Task: estimate the PBEsol result for WSO2 (space group P4/mmm, #123) (remark: doubtful: the cell and its end members may not have kept one structure).
Answer: mixing enthalpy with respect to Pm-3m WO3 and Pm-3m WS3 15.27 meV per atom